Simulation summary

crystal & space group & experiment & functional & result \\
\hline
Al3 Ca1 Ru2 & P4/mmm, no. 123 & - & PBEsol & second-order elastic constant C33 146.3 GPa; second-order elastic constant C44 76.89 GPa; VRH Poisson's ratio 0.232; longitudinal sound speed in the polycrystalline material 6.141 km/s; v_t (polycrystal) 3.628 km/s; Debye temperature from elastic wave velocities 473.1 K \\
potassium tellurate & I4/mmm, no. 139 & - & PBEsol & second-order elastic constant C33 102.2 GPa; second-order elastic constant C44 19.89 GPa; VRH Poisson's ratio 0.253; longitudinal sound speed in the polycrystalline material 5.425 km/s; v_t (polycrystal) 3.120 km/s; Debye temperature from elastic wave velocities 417.7 K \\
C4 Cr2 Si1 V1 & P3m1, no. 156 & - & PBEsol & second-order elastic constant C33 268.9 GPa; second-order elastic constant C44 63.59 GPa; VRH Poisson's ratio 0.363; longitudinal sound speed in the polycrystalline material 8.185 km/s; v_t (polycrystal) 3.799 km/s; Debye temperature from elastic wave velocities 586.3 K \\
Ga3 Ge1 Ni4 & P4/mmm, no. 123 & - & r²SCAN & second-order elastic constant C33 200.3 GPa; second-order elastic constant C44 50.34 GPa; VRH Poisson's ratio 0.392; longitudinal sound speed in the polycrystalline material 4.990 km/s; v_t (polycrystal) 2.106 km/s; Debye temperature from elastic wave velocities 309.1 K \\
Ag1 Pd1 Pt1 Zn1 & I4/mmm, no. 139 & - & PBEsol & second-order elastic constant C33 193.1 GPa; second-order elastic constant C44 90.08 GPa; VRH Poisson's ratio 0.375; longitudinal sound speed in the polycrystalline material 4.238 km/s; v_t (polycrystal) 1.895 km/s; Debye temperature from elastic wave velocities 259.7 K \\
Be1 Ca1 O4 Zn2 & I-42m, no. 121 & - & PBE0 & second-order elastic constant C33 91.92 GPa; second-order elastic constant C44 86.77 GPa; VRH Poisson's ratio 0.334; longitudinal sound speed in the polycrystalline material 5.921 km/s; v_t (polycrystal) 2.955 km/s; Debye temperature from elastic wave velocities 444.6 K \\
Al1 O2 S1 Y1 & P4mm, no. 99 & - & HISS & second-order elastic constant C33 199.2 GPa; second-order elastic constant C44 55.24 GPa; VRH Poisson's ratio 0.259; longitudinal sound speed in the polycrystalline material 7.575 km/s; v_t (polycrystal) 4.318 km/s; Debye temperature from elastic wave velocities 587.2 K \\
C4 Nb1 W3 & P-6m2, no. 187 & - & PBEsol & second-order elastic constant C33 916.1 GPa; second-order elastic constant C44 240.5 GPa; VRH Poisson's ratio 0.240; longitudinal sound speed in the polycrystalline material 7.088 km/s; v_t (polycrystal) 4.144 km/s; Debye temperature from elastic wave velocities 624.4 K \\
CaSO4 & I41/amd & CaSO4 (anhydrite, Cmcm): Poisson's ratio = 0.26, longitudinal speed of sound = 5.64 km/s (isotropic polycrystal average), transverse speed of sound = 3.13 km/s & PBEsol & second-order elastic constant C33 221.7 GPa; second-order elastic constant C44 42.92 GPa; VRH Poisson's ratio 0.308; longitudinal sound speed in the polycrystalline material 6.365 km/s; v_t (polycrystal) 3.351 km/s; Debye temperature from elastic wave velocities 483.3 K \\
Br1 F1 I1 Sc1 & R3m, no. 160 & - & vdW-DF-C09 & second-order elastic constant C33 47.73 GPa; second-order elastic constant C44 11.37 GPa; VRH Poisson's ratio 0.306 \\
Ga1 Nb1 Ni6 & P-6m2, no. 187 & - & PBEsol & second-order elastic constant C33 390.1 GPa; second-order elastic constant C44 60.50 GPa; VRH Poisson's ratio 0.333; longitudinal sound speed in the polycrystalline material 5.959 km/s; v_t (polycrystal) 2.985 km/s; Debye temperature from elastic wave velocities 442.2 K \\
La1 Sr4 & R-3m, no. 166 & - & PBEsol & second-order elastic constant C33 39.07 GPa; second-order elastic constant C44 8.31 GPa; VRH Poisson's ratio 0.243; longitudinal sound speed in the polycrystalline material 2.869 km/s; v_t (polycrystal) 1.671 km/s; Debye temperature from elastic wave velocities 153.3 K \\
B2 C1 Cu1 Ni1 Y1 & I-4m2, no. 119 & - & PBEsol & second-order elastic constant C33 300.6 GPa; second-order elastic constant C44 60.09 GPa; direction-averaged ω_p 4.774 eV; basal-plane Drude plasma energy ħω_p 4.995 eV; intraband plasma energy for polarisation parallel to the c axis 4.299 eV; direction-averaged ρλ 10.45 10⁻¹⁶ Ω m² \\
Co2 Ga1 Ti3 & P4/mmm, no. 123 & - & PBEsol & second-order elastic constant C33 238.5 GPa; second-order elastic constant C44 58.58 GPa; VRH Poisson's ratio 0.356; longitudinal sound speed in the polycrystalline material 5.814 km/s; v_t (polycrystal) 2.751 km/s; Debye temperature from elastic wave velocities 386.8 K \\
Cu1 Hf1 Rh1 Si2 & I-4m2, no. 119 & - & PBEsol & second-order elastic constant C33 306.1 GPa; second-order elastic constant C44 84.29 GPa; direction-averaged ω_p 3.579 eV; basal-plane Drude plasma energy ħω_p 3.461 eV; intraband plasma energy for polarisation parallel to the c axis 3.805 eV; direction-averaged ρλ 16.72 10⁻¹⁶ Ω m² \\
Bi1 Ca4 I1 S2 & I4/mmm, no. 139 & - & LDA & second-order elastic constant C33 103.6 GPa; second-order elastic constant C44 22.26 GPa; VRH Poisson's ratio 0.228; longitudinal sound speed in the polycrystalline material 4.519 km/s; v_t (polycrystal) 2.682 km/s; Debye temperature from elastic wave velocities 295.0 K \\